Formula	System	Method	Nuclear quadrupole coupling constant (NQCC) of gallium-69 [MHz]	η$_{Q}$	Local spin population from Voronoi analysis [electrons]	net p-electron spin within the atom's projector augmented-wave sphere [electrons]	Integrated d spin density inside the atomic PAW sphere [electrons]
GaN	($\mathrm{S_{N}}$ + $\mathrm{Ca_{Ga}}$) complex, charge +1, spin 1/2, about Cs symmetry, nucleus: Ga with 4 N at 1.93 to 1.95 Å, 4.64 Å from the atom with the most spin, mean of 2 alike	HSE06	-5.19	0.53	0.004	0.004	0.002